We ran ωB97M-V/SMD//B3LYP-D4 with no outer waters on aqueous [Ti(NH3)(H2O)6]⁴⁺ (capped trigonal prismatic, singlet) and found that its WBI of the Ti–N bond to ammonia is 0.59, its minimum titanium–water Wiberg bond index is 0.42 and its highest Wiberg bond index (WBI) between Ti and a coordinated water molecule is 0.56.